Simulation summary

compound, case, theory, remark, NQCC C_Q for ¹⁷O [MHz], quadrupole asymmetry parameter η
amorphous In-Ga-Zn oxide (In:Ga:Zn = 1:1:2), "O atom (neighbours Ga at 1.86 Å (which has 4 O), Zn at 1.93 Å (4 O), Zn at 1.98 Å (4 O), Zn at 2.27 Å (4 O); 2.73 Å from the defect) at an O vacancy (charge 0; the missing O was bonded to 1 Ga and 2 Zn; nearest metals Ga at 1.5 Å, Zn at 1.6 Å, Zn at 1.7 Å, Zn at 3.2 Å and Ga at 3.3 Å)", HSE06 on r²SCAN geometries, such values missed their lab check; a learned potential made the glass, -2.65, 0.27